Simulation summary

When monoclinic RbLiZnS2 (space group #15) ((100)-plane biaxial strain: +4.5%) is calculated with r2SCAN meta-GGA, the static dielectric constant is 10.1.

When tetragonal CsCdAs (space group #129) is calculated with DFT (PBEsol), the bulk modulus B is 21 GPa.